DFT results

When CoRe<sub>4</sub>Ta<sub>9</sub> (P6<sub>3</sub>/mmc) is calculated with DFT-PBE, the a is 8.162 Å and the lattice parameter c is 8.399 Å.